| compound | symmetry | theory | remark | heat of formation [eV/atom] |
|---|---|---|---|---|
| AgCuIn | P$\bar{6}$m2 | WC | doubtful: it includes the strain energy of another functional's geometry | 0.05 |
| Ba3Pb5O8 | I4mm | DFT-r2SCAN | - | -1.82 |
| ScSbGa$_{2}$O$_{6}$ | R3 | DFT-r2SCAN | - | -2.25 |
| Hg3ZnSTe3 | R3m | MACE-MPA-0 (machine-learned potential) | - | -0.23 |
| CuSiS$_{2}$Se | C2/m | DFT (LDA) | doubtful: it includes the strain energy of another functional's geometry | -0.41 |
| Ni$_{2}$V$_{2}$O$_{7}$ | C2/c | DFT-r2SCAN | not the ground state | -2.05 |
| ZrTiTa2N4 | Pmm2 | DFT-r2SCAN | - | -1.56 |
| FePt$_{2}$Ga | P4/mmm | DFT-PBEsol | - | -0.37 |
| NbWRuCo$_{5}$ | Pmm2 | TPSS | doubtful: it includes the strain energy of another functional's geometry | -0.09 |
| TiNb$_{2}$Cd | P4$_{2}$/mmc | DFT-PBEsol | - | 0.09 |
| AgGaSTe | P3m1 | PET-OMAD-S (machine-learned potential) | doubtful: it includes the strain energy of another functional's geometry | 0.05 |
| ZrPt$_{2}$Se$_{6}$ | P$\bar{3}$1m | HSE06+D3(BJ) | doubtful: it includes the strain energy of another functional's geometry | -0.70 |
| WPS$_{5}$ | C2/c | AM05 | doubtful: it includes the strain energy of another functional's geometry | -0.22 |
| SrCaY2O8 | Cm | DFT-r2SCAN | - | -2.57 |
| Ca$_{3}$Li$_{4}$In$_{2}$ | C2/m | vdW-DF | doubtful: it includes the strain energy of another functional's geometry | -0.26 |
| FeZn7 | Fm-3m | MACE-MPA-0 (machine-learned potential) | - | 0.01 |